Calculated properties

## orthorhombic K2BaMgBi2 in Pmc21, No. 26
r²SCAN+rVV10 results
magnetic moment per atom: 0.0 Bohr magnetons per atom

## rhombohedral Ce2MnFe3 in R-3m, No. 166
r²SCAN results
magnetic moment per atom: 1.2 Bohr magnetons per atom